Calculated properties

Formula	Space group	Case	Functional	Voronoi spin population of the atom [electrons]
diamond cubic Si	Fd-3m	Sb on Si's site next to interstitial C, charge 0, spin 1/2, about Cs symmetry, nucleus: Si with 4 Si at 2.33 to 2.36 Å, 3.71 Å from the atom with the most spin, mean of 2 alike	PBEsol on HSE06 geometries	0.027